## trigonal Mo₂SnWTe₈ (space group P3m1)
LDA results
remark: doubtful: it includes the strain energy of another functional's geometry
ΔEf: -0.1 eV per atom